Simulation summary

When barium strontium zinc silicide (BaSrZn2Si2) in P-6m2 is calculated with PET-OMAD-S (machine-learned potential), the shear modulus (VRH average) is 35.37 GPa, the Young's modulus (Voigt–Reuss–Hill average) is 85.40 GPa, the C11 is 113.4 GPa, the C12 is 27.27 GPa, the C13 is 20.53 GPa and the C33 is 81.10 GPa.
We ran PET-OMAD-S (machine-learned potential) on Ge2HgMgP4 in I-4 and found that its shear modulus (VRH average) is 31.75 GPa, its Young's modulus (Voigt–Reuss–Hill average) is 82.83 GPa, its C11 is 102.3 GPa, its C12 is 56.53 GPa, its C13 is 56.62 GPa and its C33 is 91.74 GPa.
We ran r2SCAN on ordered InP0.5As0.5 in P-4m2 and found that its shear modulus (VRH average) is 31.73 GPa, its Young's modulus (Voigt–Reuss–Hill average) is 81.53 GPa, its energy relative to the P3m1 phase is -6.99 meV atom⁻¹, its Poisson's ratio (Voigt–Reuss–Hill average) is 0.285 and its HV (empirical estimate) is 4.792 GPa.
We ran PET-OMAD-S (machine-learned potential) on CNNb2Zr2 in P3m1 and found that its shear modulus (VRH average) is 57.29 GPa, its Young's modulus (Voigt–Reuss–Hill average) is 153.8 GPa, its C11 is 301.6 GPa, its C12 is 85.88 GPa, its C13 is 97.94 GPa and its C33 is 299.8 GPa.
When the Au-Ga compound AuGa in P21/m (at the lattice parameters of AuAl) is calculated with PET-MAD-S 1.6 (machine-learned potential) (remark: doubtful: it relaxed to a cell whose proportions differ from the given one's by over 8%), the shear modulus (VRH average) is 26.29 GPa, the Young's modulus (Voigt–Reuss–Hill average) is 72.58 GPa, the Poisson's ratio (Voigt–Reuss–Hill average) is 0.380, the aggregate compressional wave velocity VP is 3.273 km/s, the aggregate shear-wave velocity VS is 1.439 km/s and the θD^el is 186.5 K.
We ran PET-OMat-S+D3(BJ) (machine-learned potential) on calcium magnesium telluride (Ca4MgTe5) in R-3m and found that its shear modulus (VRH average) is 26.18 GPa, its Young's modulus (Voigt–Reuss–Hill average) is 65.19 GPa, its C11 is 74.79 GPa, its C12 is 24.00 GPa, its C13 is 29.24 GPa and its C33 is 68.77 GPa.
When the Mg-Ti-Ag compound Mg4TiAg5 in P4/mmm is calculated with PET-OMat-S (machine-learned potential) (remark: doubtful: it relaxed to a cell whose proportions differ from the given one's by over 8%), the shear modulus (VRH average) is 29.05 GPa, the Young's modulus (Voigt–Reuss–Hill average) is 76.42 GPa, the C11 is 91.18 GPa, the C12 is 54.99 GPa, the C13 is 62.02 GPa and the C33 is 80.97 GPa.
We ran PET-OMat-S (machine-learned potential) on LiZr2Mo in P4/mmm and found that its shear modulus (VRH average) is 22.15 GPa, its Young's modulus (Voigt–Reuss–Hill average) is 58.92 GPa, its C11 is 153.1 GPa, its C12 is 56.67 GPa, its C13 is 42.28 GPa and its C33 is 45.26 GPa.
We ran PET-OMAD-S (machine-learned potential) on As3B5GaN3 in Cm and found that its shear modulus (VRH average) is 52.09 GPa, its Young's modulus (Voigt–Reuss–Hill average) is 132.2 GPa, its Poisson's ratio (Voigt–Reuss–Hill average) is 0.269, its aggregate compressional wave velocity VP is 6.060 km/s, its aggregate shear-wave velocity VS is 3.407 km/s and its θD^el is 492.4 K.
We ran PET-OMat-S (machine-learned potential) on the Ni-Pt-Cu-Al compound NiPtCuAl5 in P4mm and found that its shear modulus (VRH average) is 28.01 GPa, its Young's modulus (Voigt–Reuss–Hill average) is 77.80 GPa, its C11 is 138.6 GPa, its C12 is 100.1 GPa, its C13 is 105.3 GPa and its C33 is 153.9 GPa.
We ran SevenNet-0 (machine-learned potential) on the Fe-Pt-Pd-Ni compound Fe6Pt3PdNi2 in P4/mmm and found that its shear modulus (VRH average) is 49.71 GPa, its Young's modulus (Voigt–Reuss–Hill average) is 136.7 GPa, its C11 is 256.0 GPa, its C12 is 114.1 GPa, its C13 is 171.6 GPa and its C33 is 225.5 GPa.
When Ni5Al3 (Cmmm) is measured, the Young's modulus is 196 GPa. We ran EAM (force field) on the Ni-Al compound Ni5Al3 in P3m1 (remark: doubtful: it relaxed to a cell whose proportions differ from the given one's by over 8%) and found that its shear modulus (VRH average) is 33.91 GPa, its Young's modulus (Voigt–Reuss–Hill average) is 89.61 GPa, its C11 is 134.2 GPa, its C12 is 68.10 GPa, its C13 is 50.24 GPa and its C33 is 146.1 GPa.
We ran AM05 on barium lead sulfide (BaPb3S4) in Cmmm and found that its shear modulus (VRH average) is 28.57 GPa, its Young's modulus (Voigt–Reuss–Hill average) is 72.70 GPa, its Poisson's ratio (Voigt–Reuss–Hill average) is 0.272, its aggregate compressional wave velocity VP is 3.720 km/s and its aggregate shear-wave velocity VS is 2.081 km/s.
We ran vdW-DF2 on Al4As3Bi3In2 in P3m1 and found that its shear modulus (VRH average) is 18.61 GPa, its Young's modulus (Voigt–Reuss–Hill average) is 47.52 GPa, its C11 is 61.79 GPa, its C12 is 24.26 GPa, its C13 is 19.36 GPa and its C33 is 69.29 GPa.
When the Mo-Co-Ag compound Mo2Co3Ag2 in R3m is calculated with MACE-MPA-0 (machine-learned potential), the shear modulus (VRH average) is 44.26 GPa, the Young's modulus (Voigt–Reuss–Hill average) is 121.3 GPa, the C11 is 254.4 GPa, the C12 is 161.2 GPa, the C13 is 88.77 GPa and the C33 is 234.8 GPa.
When AlGaPSb in P3m1 is calculated with PET-OMAD-S (machine-learned potential), the shear modulus (VRH average) is 29.83 GPa, the Young's modulus (Voigt–Reuss–Hill average) is 76.82 GPa, the C11 is 97.64 GPa, the C12 is 43.69 GPa, the C13 is 32.32 GPa and the C33 is 132.3 GPa.